| Formula | Symmetry | Method | Remark | Energy of mixing from SrAl and SrIn in the R-3m structure [meV/atom] |
|---|---|---|---|---|
| ordered SrAl0.25In0.75 | Pm | PBEsol | doubtful: the cell and its end members may not have kept one structure | 24.20 |